Relaxed structures from a DFT study of MoCpN(CO) adsorbed on Mo(110) precovered with 10.7 O per nm²

They can include metastable forms and reference structures, such as a clean host or a free molecule. Learned potentials proposed many of the starting structures, and made any amorphous part.

A slab (C6H5Mo65NO13), relaxed in rev-vdW-DF2 with the first 32 atoms held:
90
Lattice="10.9074 0 0 -3.6358 10.2836 0 0 0 25" pbc="T T F"
Mo 0 0 6
Mo 2.727 0 6
Mo 5.454 0 6
Mo 8.181 0 6
Mo -0.909 2.571 6
Mo 1.818 2.571 6
Mo 4.545 2.571 6
Mo 7.272 2.571 6
Mo -1.818 5.142 6
Mo 0.909 5.142 6
Mo 3.636 5.142 6
Mo 6.363 5.142 6
Mo -2.727 7.713 6
Mo 0 7.713 6
Mo 2.727 7.713 6
Mo 5.454 7.713 6
Mo 0.909 1.285 8.226
Mo 3.636 1.285 8.226
Mo 6.363 1.285 8.226
Mo 9.089 1.285 8.226
Mo 0 3.856 8.226
Mo 2.727 3.856 8.226
Mo 5.454 3.856 8.226
Mo 8.181 3.856 8.226
Mo -0.909 6.427 8.226
Mo 1.818 6.427 8.226
Mo 4.545 6.427 8.226
Mo 7.272 6.427 8.226
Mo -1.818 8.998 8.226
Mo 0.909 8.998 8.226
Mo 3.636 8.998 8.226
Mo 6.363 8.998 8.226
Mo -0.885 2.509 10.438
Mo 3.649 5.154 10.449
Mo 8.2 7.635 10.447
Mo 0.042 7.692 10.446
Mo 2.731 7.762 10.408
Mo 7.282 10.213 10.441
Mo 5.424 0.024 10.528
Mo 8.173 0.009 10.465
Mo 1.873 2.541 10.481
Mo 4.525 2.581 10.537
Mo 7.277 2.571 10.462
Mo -1.773 5.084 10.477
Mo 0.943 5.135 10.463
Mo 6.383 5.126 10.455
Mo 5.466 7.699 10.461
Mo -0.882 10.225 10.465
Mo 1.019 0.902 12.612
Mo 0.14 3.5 12.627
Mo 4.655 6.526 12.64
Mo 1.944 6.699 12.594
Mo -1.77 8.595 12.648
Mo 9.196 1.137 12.715
Mo 6.453 1.382 12.719
Mo 8.297 3.734 12.724
Mo 5.543 3.954 12.729
Mo 2.752 4.182 12.746
Mo -0.752 6.198 12.706
Mo 6.431 8.895 12.715
Mo 3.698 9.069 12.68
Mo 7.359 6.306 12.773
Mo 0.716 9.303 12.894
Mo 3.553 1.677 12.976
O 1.733 2.526 13.698
O -0.975 10.205 13.701
O 2.139 8.321 13.82
O 10.506 0.207 13.916
O 7.73 0.394 13.913
O 4.985 0.697 13.936
O 6.846 2.999 13.946
O 5.851 5.584 13.94
O 7.721 7.951 13.943
O 4.944 8.086 13.901
O 4.107 3.336 14.008
N 8.662 5.458 13.966
O 9.641 2.779 14.057
C 0.695 5.207 14.087
O 1.969 5.407 14.39
Mo -0.944 4.523 14.989
H 0.617 6.392 16.789
H 1.264 3.779 16.942
C -0.088 5.571 16.896
C -1.509 5.677 16.948
H -2.087 6.595 16.855
C 0.256 4.186 16.995
H 9.871 2.36 17.108
C -0.953 3.445 17.087
H 7.802 4.1 17.074
C 8.858 4.36 17.06

A slab (C6H5Mo65NO13), relaxed in rev-vdW-DF2 with the first 32 atoms held:
90
Lattice="10.9074 0 0 -3.6358 10.2836 0 0 0 25" pbc="T T F"
Mo 0 0 6
Mo 2.727 0 6
Mo 5.454 0 6
Mo 8.181 0 6
Mo -0.909 2.571 6
Mo 1.818 2.571 6
Mo 4.545 2.571 6
Mo 7.272 2.571 6
Mo -1.818 5.142 6
Mo 0.909 5.142 6
Mo 3.636 5.142 6
Mo 6.363 5.142 6
Mo -2.727 7.713 6
Mo 0 7.713 6
Mo 2.727 7.713 6
Mo 5.454 7.713 6
Mo 0.909 1.285 8.226
Mo 3.636 1.285 8.226
Mo 6.363 1.285 8.226
Mo 9.089 1.285 8.226
Mo 0 3.856 8.226
Mo 2.727 3.856 8.226
Mo 5.454 3.856 8.226
Mo 8.181 3.856 8.226
Mo -0.909 6.427 8.226
Mo 1.818 6.427 8.226
Mo 4.545 6.427 8.226
Mo 7.272 6.427 8.226
Mo -1.818 8.998 8.226
Mo 0.909 8.998 8.226
Mo 3.636 8.998 8.226
Mo 6.363 8.998 8.226
Mo 1.849 2.547 10.444
Mo 9.984 2.532 10.405
Mo 0.934 5.131 10.435
Mo 2.749 7.724 10.441
Mo 5.465 0.009 10.481
Mo 4.561 2.566 10.475
Mo 7.27 2.567 10.482
Mo -1.781 5.113 10.495
Mo 3.654 5.116 10.468
Mo 6.395 5.12 10.478
Mo -2.664 7.669 10.515
Mo 0.05 7.697 10.471
Mo 5.484 7.697 10.473
Mo -3.613 10.255 10.467
Mo -0.876 10.268 10.471
Mo 4.548 10.278 10.471
Mo 0.941 1.121 12.641
Mo 0.07 3.602 12.566
Mo 4.72 6.468 12.635
Mo 9.137 1.153 12.697
Mo 3.629 1.297 12.75
Mo 6.413 1.259 12.736
Mo 8.248 3.752 12.724
Mo 2.735 3.88 12.653
Mo 5.479 3.865 12.749
Mo 2.043 6.478 12.658
Mo -1.687 8.873 12.72
Mo 6.469 8.92 12.725
Mo 1.012 8.977 12.722
Mo 3.731 8.985 12.727
Mo -0.654 6.281 12.806
Mo 7.419 6.37 12.809
O 2.24 0.311 13.895
O 7.735 0.322 13.933
O 10.472 0.276 13.899
O 4.973 0.35 13.902
O 6.802 2.912 13.926
O 4.001 2.978 13.897
O 5.899 5.51 13.915
O -0.376 7.979 13.929
O 2.334 8.039 13.92
O 5.033 8.038 13.911
O 7.78 8.022 13.938
O 9.579 2.797 14.026
N 8.713 5.487 13.986
C 0.816 5.005 14.128
O 2.103 5.158 14.397
Mo -0.905 4.5 14.994
H -1.848 6.767 16.738
H 0.803 6.244 16.775
C 0.004 5.514 16.89
C -1.393 5.79 16.889
C 0.174 4.101 17.049
H 7.736 4.422 17.013
C 8.816 4.552 17.029
C -1.118 3.512 17.123
H 1.126 3.574 17.054
H 9.575 2.447 17.184

A slab (C6H5Mo65NO13), relaxed in rev-vdW-DF2 with the first 32 atoms held:
90
Lattice="10.9074 0 0 -3.6358 10.2836 0 0 0 25" pbc="T T F"
Mo 0 0 6
Mo 2.727 0 6
Mo 5.454 0 6
Mo 8.181 0 6
Mo -0.909 2.571 6
Mo 1.818 2.571 6
Mo 4.545 2.571 6
Mo 7.272 2.571 6
Mo -1.818 5.142 6
Mo 0.909 5.142 6
Mo 3.636 5.142 6
Mo 6.363 5.142 6
Mo -2.727 7.713 6
Mo 0 7.713 6
Mo 2.727 7.713 6
Mo 5.454 7.713 6
Mo 0.909 1.285 8.226
Mo 3.636 1.285 8.226
Mo 6.363 1.285 8.226
Mo 9.089 1.285 8.226
Mo 0 3.856 8.226
Mo 2.727 3.856 8.226
Mo 5.454 3.856 8.226
Mo 8.181 3.856 8.226
Mo -0.909 6.427 8.226
Mo 1.818 6.427 8.226
Mo 4.545 6.427 8.226
Mo 7.272 6.427 8.226
Mo -1.818 8.998 8.226
Mo 0.909 8.998 8.226
Mo 3.636 8.998 8.226
Mo 6.363 8.998 8.226
Mo 6.36 5.114 10.418
Mo 5.421 7.712 10.443
Mo 8.175 7.7 10.433
Mo -0.838 2.558 10.482
Mo 1.89 2.562 10.464
Mo 4.606 2.564 10.45
Mo 7.344 2.573 10.451
Mo -1.81 5.127 10.459
Mo 0.917 5.149 10.483
Mo 3.625 5.142 10.452
Mo -0.044 7.724 10.468
Mo 2.696 7.738 10.502
Mo -3.595 10.24 10.483
Mo -0.853 10.257 10.462
Mo 1.865 10.267 10.466
Mo 4.591 10.259 10.521
Mo 7.125 6.299 12.571
Mo 9.431 1.194 12.716
Mo 1.26 1.286 12.661
Mo 4.013 1.282 12.654
Mo 6.715 1.393 12.671
Mo 0.115 3.756 12.727
Mo 2.861 3.8 12.722
Mo 5.559 3.817 12.69
Mo -1.017 6.353 12.716
Mo 1.714 6.377 12.679
Mo 4.442 6.371 12.668
Mo 6.275 8.721 12.739
Mo -2.073 8.923 12.738
Mo 8.325 3.826 12.782
Mo 0.638 8.867 12.8
Mo 3.315 9.08 12.928
O 2.654 0.149 13.706
O 10.845 0.067 13.727
O 1.852 10.267 13.704
O 7.972 0.381 13.872
O 9.65 2.823 13.931
O 1.479 2.866 13.922
O 4.186 2.869 13.908
O 6.891 2.937 13.944
O 0.377 5.428 13.864
O 3.03 5.49 13.888
O 5.758 5.471 13.874
O 4.694 8.053 13.856
N 8.467 5.444 13.96
C -0.809 7.84 14.558
Mo 8.314 7.173 14.895
O 0.311 8.296 14.874
H 6.259 9.277 15.892
H 5.563 6.669 16.124
C 6.886 8.479 16.283
C 6.509 7.108 16.433
H -2.104 9.541 16.749
C -2.688 8.623 16.753
C 7.611 6.406 16.992
H 7.65 5.337 17.189
C -2.229 7.337 17.182
H -1.244 7.114 17.584

A slab (C6H5Mo65NO13), relaxed in rev-vdW-DF2 with the first 32 atoms held:
90
Lattice="10.9074 0 0 -3.6358 10.2836 0 0 0 25" pbc="T T F"
Mo 0 0 6
Mo 2.727 0 6
Mo 5.454 0 6
Mo 8.181 0 6
Mo -0.909 2.571 6
Mo 1.818 2.571 6
Mo 4.545 2.571 6
Mo 7.272 2.571 6
Mo -1.818 5.142 6
Mo 0.909 5.142 6
Mo 3.636 5.142 6
Mo 6.363 5.142 6
Mo -2.727 7.713 6
Mo 0 7.713 6
Mo 2.727 7.713 6
Mo 5.454 7.713 6
Mo 0.909 1.285 8.226
Mo 3.636 1.285 8.226
Mo 6.363 1.285 8.226
Mo 9.089 1.285 8.226
Mo 0 3.856 8.226
Mo 2.727 3.856 8.226
Mo 5.454 3.856 8.226
Mo 8.181 3.856 8.226
Mo -0.909 6.427 8.226
Mo 1.818 6.427 8.226
Mo 4.545 6.427 8.226
Mo 7.272 6.427 8.226
Mo -1.818 8.998 8.226
Mo 0.909 8.998 8.226
Mo 3.636 8.998 8.226
Mo 6.363 8.998 8.226
Mo 10.01 2.521 10.438
Mo 3.661 5.137 10.45
Mo 2.737 7.745 10.429
Mo 7.263 10.225 10.418
Mo 5.452 0.022 10.473
Mo 8.177 0 10.464
Mo 1.856 2.541 10.459
Mo 4.534 2.57 10.526
Mo 7.272 2.568 10.475
Mo -1.755 5.101 10.498
Mo 0.95 5.13 10.478
Mo 6.401 5.123 10.465
Mo -2.677 7.656 10.488
Mo 0.045 7.703 10.46
Mo 5.466 7.694 10.46
Mo -0.883 10.268 10.455
Mo 0.902 0.911 12.632
Mo 0.145 3.527 12.621
Mo 4.696 6.49 12.641
Mo 2.037 6.564 12.641
Mo -1.76 8.812 12.641
Mo 9.122 1.138 12.711
Mo 6.417 1.312 12.702
Mo 8.303 3.746 12.731
Mo 5.54 3.915 12.737
Mo 2.812 4.065 12.73
Mo 6.425 8.885 12.701
Mo 3.689 9.012 12.724
Mo 0.912 9.064 12.714
Mo -0.66 6.252 12.804
Mo 7.402 6.339 12.783
Mo 3.468 1.465 12.889
O 1.765 2.43 13.675
O 4.849 0.48 13.842
O 10.434 0.214 13.93
O 7.686 0.349 13.931
O 6.842 2.949 13.922
O 4.132 3.158 13.948
O 5.903 5.553 13.929
O -0.448 8.019 13.898
O 4.978 8.046 13.915
O 7.749 8 13.909
O 2.259 8.143 13.91
N 8.701 5.478 13.981
O 9.637 2.781 14.053
C 0.735 5.119 14.144
O 2.02 5.268 14.419
Mo -0.94 4.502 15.014
H 8.548 6.452 16.819
H 0.341 6.596 16.766
C -1.673 5.617 16.942
C -0.251 5.693 16.901
H 1.319 4.089 17.002
C 0.267 4.363 17.032
C -0.837 3.476 17.135
H 7.852 3.851 17.085
C 8.866 4.244 17.074
H -0.781 2.39 17.182

A slab (C6H5Mo65NO13), relaxed in rev-vdW-DF2 with the first 32 atoms held:
90
Lattice="10.9074 0 0 -3.6358 10.2836 0 0 0 25" pbc="T T F"
Mo 0 0 6
Mo 2.727 0 6
Mo 5.454 0 6
Mo 8.181 0 6
Mo -0.909 2.571 6
Mo 1.818 2.571 6
Mo 4.545 2.571 6
Mo 7.272 2.571 6
Mo -1.818 5.142 6
Mo 0.909 5.142 6
Mo 3.636 5.142 6
Mo 6.363 5.142 6
Mo -2.727 7.713 6
Mo 0 7.713 6
Mo 2.727 7.713 6
Mo 5.454 7.713 6
Mo 0.909 1.285 8.226
Mo 3.636 1.285 8.226
Mo 6.363 1.285 8.226
Mo 9.089 1.285 8.226
Mo 0 3.856 8.226
Mo 2.727 3.856 8.226
Mo 5.454 3.856 8.226
Mo 8.181 3.856 8.226
Mo -0.909 6.427 8.226
Mo 1.818 6.427 8.226
Mo 4.545 6.427 8.226
Mo 7.272 6.427 8.226
Mo -1.818 8.998 8.226
Mo 0.909 8.998 8.226
Mo 3.636 8.998 8.226
Mo 6.363 8.998 8.226
Mo 10.016 2.487 10.431
Mo 7.277 2.563 10.444
Mo 3.613 5.197 10.45
Mo 8.203 7.622 10.448
Mo 2.715 7.769 10.449
Mo 7.296 10.208 10.446
Mo 5.432 0.037 10.528
Mo 8.18 0.003 10.454
Mo 1.856 2.543 10.459
Mo 4.539 2.597 10.476
Mo -1.787 5.055 10.454
Mo 0.938 5.102 10.472
Mo 6.364 5.118 10.489
Mo 0.052 7.682 10.468
Mo 5.463 7.702 10.478
Mo -0.86 10.243 10.482
Mo 1.046 0.901 12.635
Mo -1.707 8.616 12.62
Mo 9.2 1.123 12.716
Mo 6.447 1.423 12.698
Mo 0.142 3.433 12.655
Mo 8.294 3.708 12.721
Mo 5.484 4.002 12.679
Mo 2.771 4.194 12.704
Mo -0.762 6.037 12.694
Mo 4.62 6.544 12.661
Mo 1.824 6.899 12.723
Mo 6.473 8.89 12.73
Mo 3.721 9.107 12.707
Mo 3.558 1.701 12.809
Mo 7.4 6.331 12.778
Mo 0.805 9.421 12.966
O 1.867 2.555 13.704
O -0.156 7.747 13.717
O -0.998 10.264 13.706
O 10.53 0.208 13.924
O 7.729 0.44 13.922
O 4.962 0.834 13.946
O 6.761 3.05 13.917
O 5.861 5.587 13.908
O 7.775 7.956 13.947
O 4.986 8.111 13.906
N 8.639 5.402 13.997
O 2.273 8.456 13.952
O 9.606 2.729 14.069
C 0.681 5.051 14.055
O 1.942 5.389 14.325
Mo -0.962 4.456 15.011
H 0.471 6.571 16.621
C -0.151 5.699 16.816
H -2.229 6.539 16.779
H 1.358 4.038 16.928
C -1.571 5.683 16.912
C 0.319 4.356 16.986
C 8.92 4.332 17.121
C -0.813 3.519 17.171
H 7.893 3.983 17.193
H -0.797 2.435 17.267

A slab (Mo64O12), relaxed in rev-vdW-DF2 with the first 32 atoms held:
76
Lattice="10.9074 0 0 -3.6358 10.2836 0 0 0 25" pbc="T T F"
Mo 0 0 6
Mo 2.727 0 6
Mo 5.454 0 6
Mo 8.181 0 6
Mo -0.909 2.571 6
Mo 1.818 2.571 6
Mo 4.545 2.571 6
Mo 7.272 2.571 6
Mo -1.818 5.142 6
Mo 0.909 5.142 6
Mo 3.636 5.142 6
Mo 6.363 5.142 6
Mo -2.727 7.713 6
Mo 0 7.713 6
Mo 2.727 7.713 6
Mo 5.454 7.713 6
Mo 0.909 1.285 8.226
Mo 3.636 1.285 8.226
Mo 6.363 1.285 8.226
Mo 9.089 1.285 8.226
Mo 0 3.856 8.226
Mo 2.727 3.856 8.226
Mo 5.454 3.856 8.226
Mo 8.181 3.856 8.226
Mo -0.909 6.427 8.226
Mo 1.818 6.427 8.226
Mo 4.545 6.427 8.226
Mo 7.272 6.427 8.226
Mo -1.818 8.998 8.226
Mo 0.909 8.998 8.226
Mo 3.636 8.998 8.226
Mo 6.363 8.998 8.226
Mo -1.781 5.114 10.446
Mo 0.935 5.126 10.411
Mo -0.881 2.564 10.463
Mo 1.843 2.562 10.469
Mo 4.571 2.551 10.46
Mo 7.287 2.564 10.49
Mo 3.65 5.115 10.457
Mo 6.387 5.12 10.465
Mo -2.69 7.678 10.481
Mo 0.024 7.682 10.488
Mo 2.738 7.693 10.473
Mo 5.475 7.69 10.489
Mo -3.615 10.272 10.483
Mo -0.881 10.266 10.476
Mo 1.828 10.278 10.489
Mo 4.558 10.272 10.483
Mo 2.707 3.86 12.584
Mo -0.74 6.327 12.644
Mo 4.666 6.431 12.649
Mo 0.929 1.15 12.656
Mo 6.404 1.238 12.739
Mo 9.131 1.184 12.725
Mo 0.024 3.806 12.668
Mo 8.228 3.757 12.659
Mo 5.453 3.866 12.74
Mo 7.465 6.305 12.725
Mo 1.993 6.401 12.664
Mo -1.696 8.921 12.732
Mo 6.495 8.91 12.727
Mo 1.043 8.986 12.732
Mo 3.75 8.984 12.737
Mo 3.624 1.276 12.755
O -0.354 7.883 13.843
O 2.237 0.306 13.903
O 4.967 0.337 13.919
O 7.724 0.311 13.942
O 10.463 0.275 13.9
O 6.818 2.933 13.873
O 9.608 2.889 13.86
O 3.961 2.988 13.863
O 5.978 5.504 13.861
O 7.833 7.937 13.889
O 2.357 7.957 13.888
O 5.064 8.006 13.885
